Computed values

Crystal & Case & Method & Remark & Result \\
\hline
freestanding (101)-oriented Hf₀.₅Zr₀.₅O₂ thin film 16 cation layers thick, cut from the ferroelectric orthorhombic Pca2_1 phase & P ∥ c, alternating Hf/Zr planes, unpassivated & LDA on r2SCAN+rVV10 geometries & not checked against measurements; unsure, as the film's gap is nearly or fully closed in r2SCAN+rVV10; it may have no barrier to the lower form; only metastable & vacuum level (VL) offset of the +P face with respect to the −P face -4.26 eV \\
a free-standing (011) film of 8 cation layers cut from polar orthorhombic (Pca21) ZrO2 & polar axis c, with 2 H2O taken up on each face per 38 Å² cell & r2SCAN+rVV10 & not checked against measurements; it may have no barrier to the lower form; sensitive to the arrangement of H; only metastable & vacuum level (VL) offset of the +P face with respect to the −P face -2.05 eV \\
freestanding (101)-oriented HfO₂ thin film 8 cation layers thick, cut from the ferroelectric orthorhombic Pca2_1 phase & P along c, 1 F⁻ added to the P+ surface and 1 H⁺ to the P− surface per 36 Å² & r2SCAN+rVV10 & not checked against measurements; sensitive to the arrangement of H & vacuum level (VL) offset of the +P face with respect to the −P face 0.88 eV; ΔIP vs. bare film (bulk VBM reference, mean of both surfaces) -0.17 eV \\